| Formula | Method | Result |
|---|---|---|
| tetragonal HfO2 (100) on top of MgF2 (100), fit 2 | r2SCAN+rVV10 | ideal work of separation 1.06 J/m^2; d_min (film–substrate) 1.95 angstrom; dipole-induced potential shift at the interface -1.34 eV |
| Mg (10-11) on top of CuPN2 (110) | r2SCAN+rVV10 | d_min (film–substrate) 1.99 angstrom; dipole-induced potential shift at the interface -1.09 eV |